First-principles data

Task: estimate the GGA-PBEsol result for Ni$_{2}$PdCo in P3m1, #156 (remark: without LO-TO splitting).
Answer: ω$_{max}$(Γ) 301 cm^-1